Calculated properties

Formula & Symmetry & Theory & Remark & Result \\
\hline
monoclinic Rb$_2$TeS$_4$ & C2/m & r2SCAN+rVV10 & - & mean electron effective mass 1.10 electron masses \\
monoclinic Sr$_3$Co$_2$NbO$_9$ & C2 & r2SCAN+U & - & mean Bader basin volume (Sr) 15.7 Å³; mean Bader basin volume (Co) 7.2 Å³; mean Bader basin volume (Nb) 8.6 Å³; mean Bader basin volume (O) 12.4 Å³ \\
tetragonal K$_2$VCl$_4$ & I4/mmm & r2SCAN+U+rVV10 & - & nearest neighbours (V–Cl) 2.45 Å; nearest neighbours (K–Cl) 3.05 Å \\
Y2AuZn3Ga4 & P-4m2 & DFT-r2SCAN & - & states at the Fermi level per eV per atom of its element (Y 4d) 0.60; states at the Fermi level per eV per atom of its element (Au 5d) 0.10; states at the Fermi level per eV per atom of its element (Zn 3d) 0.014; states at the Fermi level per eV per atom of its element (Ga 4s) 0.037; states at the Fermi level per eV per atom of its element (Ga 4p) 0.30 \\
triclinic Ho$_2$Zn(SO$_4$)$_2$(TeO$_3$)$_2$ & P$\bar{1}$ & DFT-r2SCAN & - & electron density of states mass 3.6 m_e; effective density of conduction states at 300 K 1.7e+20 per cm³; distance to the next conduction band 0.31 eV; hole mass 5.1 m_e; hole density of states mass 7.1 m_e; effective density of valence states at 300 K 4.7e+20 per cm³ \\
triclinic Sr$_3$Cr$_2$O$_8$ & P$\bar{1}$ & r2SCAN+U & - & effective density of valence states at 300 K 2.2e+20 per cm³; distance to the next valence band of its spin 0.00 eV; distance to the valence top of the other spin 2.28 eV \\
Mg4NbPd5 & P4/mmm & DFT-r2SCAN & - & reflectance (450 nm) 54 %; reflectance (550 nm) 65 %; reflectance (633 nm) 67 %; reflectance (650 nm) 67 % \\
tetragonal Tl$_2$AgScCl$_6$ & I4/m & r2SCAN+rVV10 & - & energy above hull 1 meV/atom; cohesive energy 3.65 eV/atom; density 4.93 g/cm³; formation energy with spin-orbit coupling -1.615 eV/atom \\
tetragonal LiPdH & P4/mmm & DFT-r2SCAN & - & interband ε2 (0.5 eV) 0.00; interband ε2 (0.75 eV) 0.00; interband ε2 (1 eV) 0.00; interband ε2 (1.25 eV) 0.03; interband ε2 (1.5 eV) 1.4; interband ε2 (2 eV) 5.2 \\
cubic HfZrFeCo & F$\bar{4}$3m & DFT-r2SCAN & - & sizes of spin moments (with spin-orbit coupling, Hf) 0.31 μB; sizes of spin moments (with spin-orbit coupling, Zr) 0.34 μB; sizes of spin moments (with spin-orbit coupling, Fe) 1.35 μB; sizes of spin moments (with spin-orbit coupling, Co) 1.32 μB; net spin moment (with spin-orbit coupling) 1.25 μB per formula unit \\
hexagonal CaZr$_3$N$_4$ & P6$_3$/mmc & DFT-r2SCAN & - & formation energy -1.85 eV per atom \\
BaHo2CuO5 & Pnma & DFT-r2SCAN & - & distance to the next valence band of its spin 0.00 eV \\
orthorhombic KSCN & - & DFT-r2SCAN & - & electron mass (along b) 0.73 m_e; electron mass (along a) 0.88 m_e; electron mass (along c) 1.7 m_e \\
K3Y2AcSe6 & C2/m & r2SCAN+rVV10 & - & calculated band gap 2.48 eV \\
monoclinic C$_{11}$H$_{14}$ClNO$_2$ & P2$_1$ & r2SCAN+rVV10 & - & distance to the next valence band 0.00 eV \\
tetragonal SrIr$_2$Zn$_2$B & P4/mmm & DFT-r2SCAN & - & mean Bader charge (Sr) 1.39 e; mean Bader charge (Ir) -0.71 e; mean Bader charge (Zn) 0.06 e; mean Bader charge (B) -0.08 e \\
orthorhombic CaYZn$_{10}$ & Pmmm & DFT-r2SCAN & - & elastic constant (C11) 184 GPa; elastic constant (C12) 44.3 GPa; elastic constant (C13) 44.6 GPa; elastic constant (C22) 139 GPa; elastic constant (C23) 50.2 GPa; elastic constant (C33) 140 GPa \\
rhombohedral Ru$_2$Pt$_3$ & R$\bar{3}$m & DFT-r2SCAN & - & states at the Fermi level 1.01 per eV per atom \\
monoclinic AgSO$_3$F & P2$_1$ & DFT-HSE06 & - & calculated least direct gap 4.56 eV; calculated band gap with spin-orbit coupling 4.35 eV \\
Zr3NiPdAuZn3 & P-6 & DFT-r2SCAN & - & states at the Fermi level 0.67 per eV per atom \\
orthorhombic TlCuZrSeS$_2$ & Cmcm & DFT-r2SCAN & - & formation energy -1.12 eV per atom \\
Ba2IrAuZn6 & Fm-3m & DFT-r2SCAN & - & mean Bader charge (Ba) 1.26 e; mean Bader charge (Ir) -1.41 e; mean Bader charge (Au) -1.35 e; mean Bader charge (Zn) 0.04 e \\
Au4SiBi & Cmcm & DFT-r2SCAN & - & resistivity times mean free path along worst axis 25.5 ×10⁻¹⁶ Ω m² \\
hexagonal Y$_3$FeAl$_3$Ge$_2$ & P$\bar{6}$2m & DFT-r2SCAN & - & shear modulus 71.8 GPa; Young's modulus 170 GPa; Poisson ratio 0.19; density 5.19 g/cm³; hydrostatic bulk modulus 89.5 GPa; universal anisotropy index 0.31 \\
YPd2Bi & Fm-3m & DFT-r2SCAN & - & formation energy -0.76 eV per atom \\
orthorhombic SrGaP & Pnma & DFT-r2SCAN & metallic, and in good metals electrons carry most of the heat & bulk over shear modulus 1.51; longitudinal sound speed 4.72 km/s; transverse sound speed 2.80 km/s; mean sound speed 3.10 km/s; Debye temperature 319 K; minimum lattice thermal conductivity 0.69 W/(m K) \\
tetragonal Hf$_2$NbMn & P4/mmm & DFT-r2SCAN & - & unscreened plasma energy of free electrons 4.38 eV; least unscreened plasma energy over polarisations 2.53 eV; lowest plasmon 18.78 eV; plasmonic quality −ε1/ε2 at 633 nm 0.44; sunlight absorbed by an opaque piece 37 %; daylight through a 10 nm film 32 % \\
monoclinic Y$_4$Bi$_2$PTe & P2/m & r2SCAN+rVV10 & - & volume 28.3 Å³ per atom \\
rhombohedral Au$_6$In & R$\bar{3}$ & DFT-r2SCAN & - & reflectance (450 nm) 52 %; reflectance (550 nm) 67 %; reflectance (633 nm) 82 %; reflectance (650 nm) 84 % \\
tetragonal MgFe$_4$Sn$_6$ & I$\bar{4}$2m & DFT-r2SCAN & - & nearest neighbours (Fe–Fe) 2.50 Å; nearest neighbours (Fe–Sn) 2.60 Å; nearest neighbours (Mg–Sn) 3.11 Å \\
tetragonal ZrTi$_2$GaN & P4/mmm & DFT-r2SCAN & - & shear modulus 73.3 GPa; Young's modulus 191 GPa; Poisson ratio 0.30; density 5.98 g/cm³; hydrostatic bulk modulus 161 GPa; universal anisotropy index 0.97 \\
tetragonal HfNi$_5$As & P4/mmm & DFT-r2SCAN & - & field gradient Vzz (Hf) 2.53 ×10²¹ V/m²; field gradient's asymmetry (Hf) 0.00; quadrupole coupling size (Hf) 206 MHz; highest NQR line (Hf) 44.2 MHz; field gradient Vzz (As) 8.26 ×10²¹ V/m²; field gradient's asymmetry (As) 0.00 \\